r2SCAN+SOC predicts that Nb on the Zr site in IrPt2Zr [P4/mmm] (sublattice concentration 1/8) has a substitutional energy of 1.3 eV.
DFT (r2SCAN) predicts that the (010) surface plane of AgAlSr2 [P21/m] (9.3 Å thick film) has a work function Φ of 2.8 eV.
hybrid DFT (HSE06) predicts that a (11-20)-oriented film of BeS2Zn (parent-cubic {110} orientation, thickness of about 7 Å, with replacement of the outermost sulfur by selenium) has an ionisation energy of 6.8 eV.
DFT (PBEsol) predicts that Cu2SSe2Sn [Cmc21] has a calculated energy band gap of 0.0 eV.